First-principles data

According to DD-r2SCAN, Mn on Al's site in α-Al2O3 (R-3c) (in its lowest form at each charge) (remark: the supercell may bias an open shell's anisotropy; not checked against measurements) has a biaxial strain coefficient of the formation energy ((001) plane, tensile strain positive) in charge state -1, Fermi energy at the valence-band maximum of -339 meV/% and a strain sensitivity of the charged-state formation energy at the VBM, q = -1, uniaxial tensile stress along [100], signed per unit tensile strain of -119 meV/%.